First-principles data

Task: estimate the r2SCAN meta-GGA result for CaAg4Ga (space group F-43m).
Answer: mean atomic volume 20 Å^3/atom

Task: estimate the r²SCAN+rVV10 result for C$_{14}$H$_{17}$N$_{3}$O$_{2}$ (space group P$\bar{1}$, No. 2).
Answer: hole mass 2° off the c-axis 3.5 mₑ and m*$_{h}$ (11° off [1$\bar{1}$0]) 18 mₑ

Task: estimate the r²SCAN+rVV10 result for K$_{3}$TaPo$_{4}$ (space group I$\bar{4}$3m, No. 217).
Answer: ΔE$_{f}$ -0.7 eV per atom

Q: What does r²SCAN+rVV10 give for C28H26CuN4O10 (space group P-1)?
A: The Cu-site V$_{zz}$ is -14.4 ×10²¹ V/m², the copper electric field gradient (EFG) asymmetry parameter is 0.12, the magnitude of C$_{Q}$(Cu) is 76.5 MHz and the max. NQR freq. (Cu) is 38.3 MHz.